{"formula": "cubic KTaO3 (KTO)", "sg": "Pm-3m", "case": "cubic perovskite phase, loaded in tension along [110] under uniaxial-stress conditions", "xc": "r2SCAN", "remark": "run without spin, though a magnetic state lies lower at the highest stress", "distance between the K-O neighbours that the load stretches most (at 0% tensile strain) [Å]": 2.822}